Computed values

Calculations on Sc5Sn3 on InGaP2(110) with r2SCAN with HSE06 band edges (remark: this method failed its lab check) yield an n-SBH of 0.66 eV and a p-SBH of 1.08 eV.
Calculations on a Sr(111) coating on C(111) (diamond type) with r2SCAN+rVV10 with HSE06 band edges yield an n-SBH of 3.63 eV.
With r2SCAN+rVV10 with HSE06 band edges, we obtain for P63/mmc Zr(10-10) on P3121 Se(10-10) (remark: this method failed a lab check: a barrier's change between two metals on one substrate) an n-SBH of 1.39 eV and a p-SBH of 0.18 eV.
With r2SCAN+rVV10 with HSE06 band edges, we obtain for I4/mmm Pt2Si(100) on I4/mcm SrS2(100) (remark: this method failed a lab check: a barrier's change between two metals on one substrate) an n-SBH of 1.86 eV and a p-SBH of 0.52 eV.
With r2SCAN+rVV10, we obtain for orthorhombic PbCl2(100) with an anti-K2NiF4-type Ca4P2O(001) overlayer an interface dipole (ID) of -0.84 eV.
With r2SCAN meta-GGA, we obtain for Hf5Ga3 on GaAs(001) a γ_int of -0.17 J/m^2.
With r2SCAN+rVV10, we obtain for hexagonal WS2(0001) with a rhombohedral LaCuO2(01-12) overlayer a work of interfacial separation of 0.43 J/m^2, a closest atomic contact across the interface of 2.98 Å and an interface dipole (ID) of -0.31 eV.
Calculations on the phosphorene monolayer/Nb2CS2 interface with r2SCAN+rVV10 yield an unrelaxed W_sep of 0.339 J/m^2, a vertical distance between the monolayer and the surface of 3.297 Å, a WF of the contact of 5.779 eV and a vacuum level shift on adding the 2D layer of -0.537 eV.
With r2SCAN+rVV10, we obtain for Pnnm RuP2(101) on Fdd2 Sr3As4(110) a work of interfacial separation of 1.32 J/m^2, a closest atomic contact across the interface of 2.33 Å and an interface dipole (ID) of 1.24 eV.
Calculations on tetragonal AlInP2(001) [zincblende (100)] with a tetragonal ZnGa2Se4(100) overlayer with r2SCAN+rVV10 yield a work of interfacial separation of 0.54 J/m^2, a closest atomic contact across the interface of 2.30 Å and an interface dipole (ID) of 1.31 eV.
With r2SCAN with HSE06 band edges, we obtain for a film of largely disordered IrZr on Al2O3, interfacial oxygen 4.5 nm⁻² (remark: a learned potential made the glass; doubtful) a p-SBH of 4.24 eV.
With r2SCAN+rVV10, we obtain for bixbyite Gd2O3(110) with a C49 ZrSi2(001) overlayer (remark: this method failed a lab check: work of separation) a work of interfacial separation of 1.46 J/m^2.
Calculations on Li on AlSb(001) with r2SCAN with HSE06 band edges (remark: this method failed a lab check: a barrier's change between two contacts on one III–V crystal; this method failed a lab check: a barrier's change between two nitrides or other such compounds on Si or Ge) yield an n-SBH of 0.10 eV and a p-SBH of 1.47 eV.
With a dielectric-dependent hybrid+SOC, we obtain for a KNbO3/Pb0.5Sr0.5HfO3 heterostructure grown on KNbO3(001) a valence band offset of KNbO3 with respect to Pb0.5Sr0.5HfO3 of -0.722 eV, a computed energy gap of KNbO3 of 2.889 eV and a computed energy gap of Pb0.5Sr0.5HfO3 of 3.891 eV.
Calculations on CaAg on Si(110) with r2SCAN with HSE06 band edges (remark: this method failed its lab check) yield an n-SBH of 0.57 eV and a p-SBH of 0.55 eV.
With r2SCAN+rVV10, we obtain for antiferroelectric PbZrO3(100) with a zinc-blende BN(110) overlayer a work of interfacial separation of 0.64 J/m^2, a closest atomic contact across the interface of 1.42 Å and an interface dipole (ID) of 0.63 eV.
With r2SCAN with HSE06 band edges, we obtain for Y3Si5 on Si(111), with interfacial Ge (remark: this method failed its lab check) an n-SBH of 0.18 eV and a p-SBH of 0.94 eV.
With r2SCAN meta-GGA, we obtain for Al on AlAs(110) a γ_int of 1.11 J/m^2.
Calculations on orthorhombic perovskite BaTiO3(100) with a hexagonal WN(10-12) overlayer with r2SCAN+rVV10 (remark: this method failed a lab check: work of separation) yield a work of interfacial separation of 2.97 J/m^2.
With r2SCAN with HSE06 band edges, we obtain for YTe on Ga2AsSb(001) (remark: this method failed its lab check) an n-SBH of 0.09 eV and a p-SBH of 0.32 eV.
Calculations on In substituting for Ge at the NiGe(212)/Ge(001) interface (areal density 1.55 × 10¹⁴ cm⁻²) with r2SCAN meta-GGA (remark: the Fermi level reaches a band edge; an idealized interface; this method failed its lab check) yield a barrier height for electrons (ΦB,n) of 0.38 eV and a hole Schottky barrier height of -0.02 eV.
With dielectric-dependent PBE0, we obtain for amorphous Mg1O0.73N0.18 on monolayer WSe2 (remark: a learned potential made the glass; this method failed its lab check) a computed Eg (insulator) of 3.818 eV.
With r2SCAN+rVV10, we obtain for NiAl(110) on TiO2(101) (anatase structure) (remark: this method failed its lab check) a work of separation (WoS) of 0.83 J/m^2, a work of adhesion (limited to the metal's work of cohesion) of 0.83 J/m^2 and an equilibrium contact angle of 126 deg.
With r2SCAN+rVV10, we obtain for orthorhombic In4Te3(010) with a face-centered cubic Au(111) overlayer a closest atomic contact across the interface of 2.68 Å and an interface dipole (ID) of 0.88 eV.
Calculations on P42/mnm IrO2(110) on Pm-3m ThRh3(100) with r2SCAN+rVV10 yield a work of interfacial separation of 3.94 J/m^2, a closest atomic contact across the interface of 2.30 Å and a contact potential difference Φ(IrO2) − Φ(ThRh3) of 2.62 eV.
With r2SCAN+rVV10, we obtain for hexagonal YSi2(10-11) with a hexagonal VB2(10-11) overlayer a work of interfacial separation of 2.10 J/m^2, a closest atomic contact across the interface of 2.08 Å and a contact potential difference Φ(VB2) − Φ(YSi2) of 0.56 eV.
With r2SCAN+rVV10 with HSE06 band edges, we obtain for cubic GaN(110) grown on rhombohedral TlSbTe2(10-14) a valence band offset of GaN with respect to TlSbTe2 of -1.73 eV.
With r2SCAN+rVV10, we obtain for Pm-3m YPd3(111) on I-42d SiO2(101) a closest atomic contact across the interface of 2.19 Å and an interface dipole (ID) of -0.99 eV.
Calculations on amorphous Y1O0.91N0.39 on Ga2AsP with dielectric-dependent PBE0 (remark: a learned potential made the glass; this method failed its lab check) yield a computed Eg (insulator) of 3.440 eV.
With r2SCAN+rVV10, we obtain for rhombohedral BaGeF6(10-10) with a cubic SrO(100) overlayer a work of interfacial separation of 0.45 J/m^2, a closest atomic contact across the interface of 2.64 Å and an interface dipole (ID) of -1.23 eV.
Calculations on hexagonal MoTe2(0001) with a hexagonal YSi2(11-20) overlayer with r2SCAN+rVV10 (remark: this method failed a lab check: work of separation) yield a work of interfacial separation of 0.45 J/m^2.
Calculations on tetragonal AlInP2(100) [zincblende (110)] grown on tetragonal ZnSnP2(110) with r2SCAN+rVV10 with HSE06 band edges (remark: not checked against measurements) yield a valence band offset of AlInP2 with respect to ZnSnP2 of -0.30 eV and a conduction band offset of AlInP2 with respect to ZnSnP2 of 0.17 eV.